Task: estimate the LAK on r2SCAN geometries result for a metal with a share of the trapped electrons at an O vacancy holding one H (charge -1; with two electrons trapped on metals) in InGaZnO$_4$ in a low-density amorphous state at 5.53 g/cm³ (remark: such values missed their lab check; a learned potential made the glass; some sites may ionize in a larger cell; some sites aren't minima in HSE06; some sites include a lasting rearrangement of the glass; most sites are probably less stable than at charge +1).
Answer: ⁶⁷Zn QCC magnitude (C_Q), avg. of 10 sites where the metal is Zn 33.9 MHz, 10-site minimum of the magnitude of C_Q = eQV_zz/h for Zn-67 where the atom in question is Zn 18.2 MHz, largest absolute ⁶⁷Zn NQCC (C_Q) of 10 sites with Zn in that position 50.6 MHz and spread (1 s.d.) in the absolute value of the nuclear quadrupole coupling constant C_Q of ⁶⁷Zn among 10 sites where the atom is zinc 10.1 MHz